Simulation summary

| Compound | Space group | Case | Functional | Result |
|---|---|---|---|---|
| MgHg5Te6 | No. 156 | [11-20] axis strained uniaxially by +1% | r²SCAN | E_strain 0.337 meV atom⁻¹; uniaxial stress (+ tensile, − compressive) 0.335 GPa |
| Ni3N | P6322 | +2% biaxial strain in the (10-10) plane | SevenNet-l3i5 (machine-learned potential) | E_strain 3.512 meV atom⁻¹; mean in-plane stress σ∥ (positive = tensile) 2.941 GPa |
| LaFeSi3 | No. 107 | [110] axis strained uniaxially by -4.5% | MACE-MPA-0 (machine-learned potential) | E_strain 17.98 meV atom⁻¹; uniaxial stress (+ tensile, − compressive) -7.755 GPa |
| paraelectric BaAl2O4 | - | biaxially strained by +2.4% in the (0001) plane | PBEsol | E_strain 9.260 meV atom⁻¹; mean in-plane stress σ∥ (positive = tensile) 4.114 GPa |